TiVCl4 (P2/c, monoclinic) / r²SCAN+U+rVV10 / formation energy -1.61 eV/atom
Ba2GdBiO6 (P21/c, monoclinic) / PBE / density 7.39 g/cm³ / energy above competing phases -76 meV/atom / cohesive energy 5.26 eV/atom